Calculations on a (11$\bar{2}$0)-oriented surface of PdNi (space group R$\bar{3}$m) (8.1 Å thick) with PW91 yield a density of states within about 0.2 eV of the Fermi energy of 1.689 states/eV per atom, a spin polarization P close to the Fermi level of -74.41 % and a max. atomic spin moment m$_{s}$ of 0.957 Bohr magnetons.
Calculations on a (110)-oriented surface of Ni$_{3}$PtFe$_{2}$ (space group P4/mmm) (3.6 Å thick) with GGA-PBEsol yield a density of states within about 0.2 eV of the Fermi energy of 1.132 states/eV per atom, a spin polarization P close to the Fermi level of -61.29 % and a max. atomic spin moment m$_{s}$ of 2.926 Bohr magnetons.
Calculations on the (010) surface of In2AuSb3 (space group Imm2) (14.0 Å film) with GGA-PBEsol yield a density of states within about 0.2 eV of the Fermi energy of 0.395 states/eV per atom.
With optB88-vdW, we obtain for FeB-type TiSi a density of states within about 0.2 eV of the Fermi energy of 0.303 states/eV per atom.
With r²SCAN, we obtain for a (100)-oriented surface of Ti$_{2}$Hf (space group C2/m) (21.2 Å thick) a density of states within about 0.2 eV of the Fermi energy of 1.058 states/eV per atom.
With r²SCAN, we obtain for Nb2W3 (space group Fmmm) a density of states within about 0.2 eV of the Fermi energy of 0.514 states/eV per atom.
With GGA-PBEsol, we obtain for a (110) film of TiN (about 9 Å thick) a density of states within about 0.2 eV of the Fermi energy of 0.400 states/eV per atom.
With AM05, we obtain for a (100)-cut slab of Al$_{4}$Ti (~11 Å thick ({210} of the parent cubic lattice), outermost Al replaced by Ag) a density of states within about 0.2 eV of the Fermi energy of 0.591 states/eV per atom.